Calculated properties

Within HSE06+D3, NaSrAs (space group Pnma) is found to have a total magnetic moment per atom of 0.00 μ_B/atom.